PET-OMat-S (machine-learned potential) gives ordered BeTe0.5Se0.5 (Cm, no. 8) an alloy formation enthalpy from the F-43m parent compounds BeSe and BeTe of 27.06 meV/atom.